At the PET-OMat-S (machine-learned potential) level, Co2Ag2SiGe3 in No. 6 (remark: doubtful: the cell and its end members may not have kept one structure) shows a mixing enthalpy with respect to Pmc21 CoAgSi2 and Pmc21 CoAgGe2 of -6.906 meV/atom. At the r2SCAN+rVV10 level, Rb2O6IBr in No. 160 shows a calculated widest DOS gap near the Fermi level EF of 3.796 eV and a calculated energy gap between occupied and unoccupied states of 3.796 eV. According to LDA, the (11-20) surface of Ge5C in P3m1 (5.7 Å film) has a work function Φ of 4.86 eV. At the PBE level, carbon substituting for nitrogen (C(N)) (site 5 of 6) in Ga2AlN3 in No. 156 (16.7% C doping) shows a lattice parameter a of 3.183 angstrom, a c of 15.82 angstrom, an average nearest-neighbor distance at the 4-coordinate dopant site of 2.023 angstrom and a lattice volume change on a per-atom basis of 1.593 %.